Fe4Ga11Zn in No. 10 by DFT-r2SCAN => electric field gradient V_zz at Zn -13.0 ×10²¹ V/m², EFG asymmetry (Zn) 0.06, magnitude of e²qQ/h at the Zn site 38.5 MHz, highest pure quadrupole resonance frequency of zinc 11.5 MHz